Computed values

According to DFT-r2SCAN, a (01-2) slab of Sn7Be8TiAs12P4 (space group No. 1) (remark: may be polar) has a specific surface energy of 0.9 J m⁻².
According to DFT-r2SCAN, CuPt2La3 (space group No. 62) has a formation energy from the elements of -0.9 eV per atom.